{"formula": "Zr3GaO", "sg": "Cmcm", "case": "neutral Ga-on-Zr antisite (15-fold site), 30-atom cell, from the pure elements", "xc": "r2SCAN+D3(BJ)+SOC", "formation energy [eV]": 1.4}
{"formula": "AgAu2Pd5", "sg": "Pbam, orthorhombic", "case": "neutral Au vacancy, pure-element reservoirs, 32-atom supercell", "xc": "DFT (PBEsol)", "formation energy [eV]": 1.8}